{"formula": "TiIrSi2", "sg": "Pmc21, No. 26", "case": "(010) surface plane, 9.3 Å slab", "xc": "r²SCAN+rVV10", "work function φ [eV]": 4.85}
{"formula": "NaTiO2", "sg": "R3m, No. 160", "case": "Zr substituting for Ti, on 1 of 7 sublattice sites", "xc": "r²SCAN+rVV10", "substitutional energy [eV]": -0.07}
{"formula": "Ti2S3Se", "sg": "P3m1, No. 156", "case": "neutral S vacancy (site 1 of 3), relative to the pure elements, supercell of 24 atoms", "xc": "r²SCAN+D3(BJ)", "E_f [eV]": 3.19}
{"formula": "InAlPAs", "sg": "R3m, No. 160", "case": "(11-20) surface plane, 6.1 Å slab", "xc": "r2SCAN", "conduction band minimum below the vacuum level [eV]": 4.80}
{"formula": "InN", "sg": "F-43m", "case": "Pb substituting for In, 1 in 16", "xc": "PBE", "remark": "doubtful", "substitutional energy [eV]": 1.49}
{"formula": "CaGa2As2", "sg": "R-3m, No. 166", "case": "(11-20) surface plane, 6.1 Å slab", "xc": "r2SCAN", "remark": "doubtful: it includes the strain energy of another functional's geometry", "E_surf [J m⁻²]": 0.87}
{"formula": "MgZn3O4", "sg": "R3m, No. 160", "xc": "PBEsol", "lattice parameter a [Å]": 3.229, "unit-cell parameter c [Å]": 31.49, "density [g cm⁻³]": 4.982, "average nearest-neighbor distance [Å]": 1.971, "minimum atomic pair distance r_min [Å]": 1.964}
{"formula": "beta-Ge3N4", "sg": "P63/m", "xc": "SevenNet-l3i5 (machine-learned potential)", "compression modulus [GPa]": 166, "experiment": "bulk modulus = 218 GPa (β)"}
{"formula": "Nb3VSe8", "sg": "P3m1, No. 156", "case": "neutral Nb vacancy (site 1 of 3), relative to the pure elements, supercell of 36 atoms", "xc": "PBE+D3(BJ)", "E_f [eV]": 4.54}
{"formula": "Zn5S3Se2", "sg": "R3m, No. 160", "case": "(11-20) surface plane, 3.9 Å slab", "xc": "PBEsol", "E_surf [J m⁻²]": 0.36}
{"formula": "Ga4AlAs5", "sg": "Imm2, No. 44", "xc": "PBE+D3(BJ)", "computed minimum direct band gap [eV]": 0.732, "experiment": "Al0.2Ga0.8As (alloy, F-43m): band gap = 1.7 eV (film, host layers of quantum well solar cell)"}
{"formula": "MnReGe2", "sg": "P21, No. 4", "xc": "PBEsol", "D(E) averaged from about 0.2 eV below to about 0.2 eV above EF [states/eV per atom]": 0.583, "DOS spin polarization near EF [%]": -40.64, "max. atomic spin moment ms [μ_B]": 1.825}
{"formula": "AgAl6", "sg": "C2/m, No. 12", "case": "neutral Ag vacancy, supercell size: 28 atoms, chemical potential limit: Al-rich", "xc": "PBEsol", "E_f [eV]": 0.83}
{"formula": "HfSSe", "sg": "P3m1, No. 156", "case": "freestanding sheet, 4L", "xc": "PBE0@PBE", "conduction band minimum below the vacuum level [eV]": 4.44}
{"formula": "CoMnN2", "sg": "R3m, No. 160", "case": "(11-20) surface plane, 4.5 Å slab", "xc": "PBEsol", "remark": "doubtful", "D(E) averaged from about 0.2 eV below to about 0.2 eV above EF [states/eV per atom]": 0.805}
{"formula": "CaZrCo4Si4", "sg": "C2/m, No. 12", "case": "(010) surface plane, 7.6 Å slab", "xc": "r2SCAN", "work function φ [eV]": 4.28}
{"formula": "NaBiO2", "sg": "P21/m, No. 11", "xc": "HSEsol", "computed minimum direct band gap [eV]": 2.777}
{"formula": "Y2PF3", "sg": "Cmmm", "case": "C substituting for P, 1 in 4", "xc": "PET-OMat-S (machine-learned potential)", "substitutional energy [eV]": 3.67}
{"formula": "Si2CGe", "sg": "R3m, No. 160", "xc": "PBEsol", "lattice parameter a [Å]": 3.402, "unit-cell parameter c [Å]": 35.85}
{"formula": "orthorhombic MgSiN2", "sg": "Pna21", "case": "(100) surface, 10.6 Å film", "xc": "PBEsol", "average nearest-neighbor distance [Å]": 1.782, "separation of the film's two opposite outermost atomic planes [Å]": 9.001, "minimum atomic pair distance r_min [Å]": 1.646}
{"formula": "Fe2GeSi", "sg": "P21, No. 4", "xc": "PBEsol", "total magnetic moment per atom [μ_B/atom]": 0.47, "experiment": "FeSi0.5Ge0.5 (alloy, P213): saturation moment per atom = 0.1 μB (polycrystal, spontaneous moment)"}
{"formula": "TiTaSi2", "sg": "P-6m2, No. 187", "xc": "PET-OMAD-S (machine-learned potential)", "atomic volume [Å³/atom]": 15.1}
{"formula": "HfNF", "sg": "Pmn21, No. 31", "case": "(100) surface plane, 5.0 Å slab", "xc": "PBEsol", "conduction band minimum below the vacuum level [eV]": 3.74}
{"formula": "SbTiO3", "sg": "R3m", "xc": "LDA", "computed E_gap [eV]": 0.00}
{"formula": "InGaAl2N4", "sg": "Pm, No. 6", "case": "neutral Ga vacancy, 32-atom simulation cell", "xc": "PBE", "net magnetic moment of the simulation cell (spin only) [μ_B]": 3, "max. atomic spin moment ms [μ_B]": 0.449}
{"formula": "Sc3InN4", "sg": "R-3m", "case": "neutral In vacancy, 32-atom cell, from the pure elements", "xc": "MACE-MPA-0+D3(BJ) (machine-learned potential)", "E_f [eV]": 2.88}
{"formula": "GaBP2", "sg": "R3m", "case": "neutral P vacancy (next to 3 B and 1 Ga), 28-atom cell", "xc": "r2SCAN", "remark": "doubtful", "computed largest gap near EF [eV]": 0.383, "computed HOMO-LUMO gap [eV]": 0.000}
{"formula": "4H-silicon carbide", "case": "B substituting for Si (site 2 of 2), on 1 of 16 sublattice sites", "xc": "PET-OMat-S (machine-learned potential)", "substitutional energy [eV]": 2.19}
{"formula": "CdZnS2", "sg": "P3m1", "case": "(11-20) surface, 7.9 Å film", "xc": "PBE", "computed minimum direct band gap [eV]": 2.074}
{"formula": "diindium pentatelluride", "sg": "I4/m, No. 87", "case": "(100) surface plane, 12.0 Å slab", "xc": "PBE", "computed minimum direct band gap [eV]": 1.085}
{"formula": "MgZn2Se3", "sg": "Imm2", "case": "(010) surface, 12.2 Å film", "xc": "TPSS", "IP [eV]": 6.09}
{"formula": "ScHfRu2", "sg": "P4/mmm, No. 123", "xc": "PET-OMAD-S (machine-learned potential)", "compression modulus [GPa]": 164}